Simulation summary

clean W(110) vs. a-Si3N4 bearing 4.3 NH2/nm² and 4.3 NH/nm², initial uptake of MoCl5 after the inhibitor butyl(dimethylamino)dimethylsilane (100 Pa; a full layer wherever it stays), precursor at 10 Pa by transition-state theory on r2SCAN+rVV10 (no better than guessing on published processes) (remark: this method missed its lab check on sticking probabilities; first steps on ideal surfaces, not a film's selectivity; one patch of a glass that a learned potential made; the slab has a lower form; this approach missed its lab check on selectivity; uptake on Si3N4 may be too high; uptake on W(110) is rough) => log10 of the W(110)/Si3N4 uptake rate ratio at 250 °C 0.0, log10 of the W(110)/Si3N4 uptake rate ratio at 400 °C 0.1, log10 of the W(110)/Si3N4 uptake rate ratio at 550 °C 0.5